DFT results

Q: What does r2SCAN give for orthorhombic AgMg2GaSe4 (Pmn2_1)?
A: The cell volume per atom is 26 Å³/atom.